Simulation summary

PbI2 on PtO2 by r2SCAN+rVV10 with HSE06 band edges (remark: this method failed a lab check: barrier for holes) -> valence band step from PbI2 to PtO2 -1.37 eV
PtTe2 on ZrSeS by r2SCAN+rVV10 with HSE06 band edges (remark: unreliable, as it has next to no gap; this method failed a lab check: barrier for holes) -> valence band step from PtTe2 to ZrSeS -1.39 eV
monolayer GeI2 stacked on monolayer In2Se3-tet by r2SCAN+rVV10 with HSE06 band edges (remark: this method failed a lab check: barrier for holes) -> valence band step from GeI2 to In2Se3-tet 0.776 eV
monolayer MoTe2 stacked on monolayer PbI2 by r2SCAN+rVV10 with HSE06 band edges (remark: this method failed a lab check: barrier for holes) -> valence band step from MoTe2 to PbI2 -1.72 eV
monolayer BN stacked on monolayer Bi2Te2Se by r2SCAN+rVV10 with HSE06 band edges (remark: this method failed a lab check: barrier for holes) -> valence band step from BN to Bi2Te2Se 1.14 eV
monolayer Mo0.25W0.75Te2 stacked on monolayer ZrSe2 by r2SCAN+rVV10 with HSE06 band edges (remark: unreliable, as it has next to no gap; this method failed a lab check: barrier for holes) -> valence band step from Mo0.25W0.75Te2 to ZrSe2 -1.01 eV
CdBr2 on GaGeTe by r2SCAN+rVV10 with HSE06 band edges (remark: this method failed a lab check: barrier for holes) -> valence band step from CdBr2 to GaGeTe 2.59 eV
monolayer InSe stacked on monolayer BiOBr by r2SCAN+rVV10 with HSE06 band edges (remark: this method failed a lab check: barrier for holes) -> valence band step from InSe to BiOBr -1.47 eV
monolayer CF stacked on monolayer CdI2 by r2SCAN+rVV10 with HSE06 band edges (remark: this method failed a lab check: barrier for holes) -> valence band step from CF to CdI2 2.37 eV
monolayer PtSeS stacked on monolayer Mo0.75W0.25Se2 by r2SCAN+rVV10 with HSE06 band edges (remark: this method failed a lab check: barrier for holes) -> valence band step from PtSeS to Mo0.75W0.25Se2 1.09 eV
monolayer PtTeSe stacked on monolayer PdSe2 by r2SCAN+rVV10 with HSE06 band edges (remark: this method failed a lab check: barrier for holes) -> valence band step from PtTeSe to PdSe2 -0.418 eV
monolayer PtSSe stacked on monolayer phosphorene by r2SCAN+rVV10 with HSE06 band edges (remark: this method failed a lab check: barrier for holes) -> valence band step from PtSSe to phosphorene 0.583 eV
monolayer SnS stacked on monolayer PbFI by r2SCAN+rVV10 with HSE06 band edges (remark: this method failed a lab check: barrier for holes) -> valence band step from SnS to PbFI -1.91 eV
monolayer ZrSeS stacked on monolayer PtSTe by r2SCAN+rVV10 with HSE06 band edges (remark: unreliable, as it has next to no gap; this method failed a lab check: barrier for holes) -> valence band step from ZrSeS to PtSTe 1.06 eV
monolayer MgAl2S4 stacked on monolayer MoTeS by r2SCAN+rVV10 with HSE06 band edges (remark: this method failed a lab check: barrier for holes) -> valence band step from MgAl2S4 to MoTeS -0.266 eV
monolayer PtTeSe stacked on monolayer WSeS by r2SCAN+rVV10 with HSE06 band edges (remark: this method failed a lab check: barrier for holes) -> valence band step from PtTeSe to WSeS -0.265 eV
monolayer GaGeTe stacked on monolayer MoSeS by r2SCAN+rVV10 with HSE06 band edges (remark: this method failed a lab check: barrier for holes) -> valence band step from GaGeTe to MoSeS -0.893 eV
monolayer PtSTe stacked on monolayer PdS2 by r2SCAN+rVV10 with HSE06 band edges (remark: this method failed a lab check: barrier for holes) -> valence band step from PtSTe to PdS2 -1.19 eV
monolayer MoSe2 stacked on monolayer MoS2 by r2SCAN+rVV10 with HSE06 band edges (remark: this method failed a lab check: barrier for holes) -> valence band step from MoSe2 to MoS2 -0.615 eV
SnSe on SnS by r2SCAN+rVV10 with HSE06 band edges (remark: this method failed a lab check: barrier for holes) -> valence band step from SnSe to SnS -0.414 eV
monolayer YOBr stacked on monolayer PtSe2 by r2SCAN+rVV10 with HSE06 band edges (remark: this method failed a lab check: barrier for holes) -> valence band step from YOBr to PtSe2 2.21 eV
monolayer PtSeS stacked on monolayer WSeS by r2SCAN+rVV10 with HSE06 band edges (remark: this method failed a lab check: barrier for holes) -> valence band step from PtSeS to WSeS 0.780 eV
monolayer SnSe2 stacked on monolayer Mo0.75W0.25Se2 by r2SCAN+rVV10 with HSE06 band edges (remark: this method failed a lab check: barrier for holes) -> valence band step from SnSe2 to Mo0.75W0.25Se2 0.959 eV
monolayer MgPSe3 stacked on monolayer HfS2 by r2SCAN+rVV10 with HSE06 band edges (remark: this method failed a lab check: barrier for holes) -> valence band step from MgPSe3 to HfS2 -0.267 eV
monolayer HgI2 stacked on monolayer PtSe2 by r2SCAN+rVV10 with HSE06 band edges (remark: this method failed a lab check: barrier for holes) -> valence band step from HgI2 to PtSe2 0.599 eV
monolayer SnO stacked on monolayer MgAl2Se4 by r2SCAN+rVV10 with HSE06 band edges (remark: this method failed a lab check: barrier for holes) -> valence band step from SnO to MgAl2Se4 0.727 eV
monolayer BN stacked on monolayer WSTe by r2SCAN+rVV10 with HSE06 band edges (remark: this method failed a lab check: barrier for holes) -> valence band step from BN to WSTe 2.15 eV
monolayer CH stacked on monolayer BiOI by r2SCAN+rVV10 with HSE06 band edges (remark: unreliable, as it has next to no gap; this method failed a lab check: barrier for holes) -> valence band step from CH to BiOI -1.10 eV
monolayer PtSeTe stacked on monolayer WTe2 by r2SCAN+rVV10 with HSE06 band edges (remark: this method failed a lab check: barrier for holes) -> valence band step from PtSeTe to WTe2 0.0300 eV
monolayer ZrSeS stacked on monolayer SnSe by r2SCAN+rVV10 with HSE06 band edges (remark: unreliable, as it has next to no gap; this method failed a lab check: barrier for holes) -> valence band step from ZrSeS to SnSe 1.11 eV
BiOCl on HgI2 by r2SCAN+rVV10 with HSE06 band edges (remark: this method failed a lab check: barrier for holes) -> valence band step from BiOCl to HgI2 1.70 eV
MgI2 on GaS by r2SCAN+rVV10 with HSE06 band edges (remark: this method failed a lab check: barrier for holes) -> valence band step from MgI2 to GaS -0.0679 eV